{"compound": "Ta5Cr4", "space_group": "I4/mmm", "method": "PBEsol", "electronic DOS in a window of about ±0.2 eV centered on the Fermi energy [states/eV per atom]": 0.889}
{"compound": "hexagonal Hf₃Rh₂PtAl₃", "space_group": "P6̄2m, hexagonal", "method": "MS-B86bl", "electronic DOS in a window of about ±0.2 eV centered on the Fermi energy [states/eV per atom]": 0.471}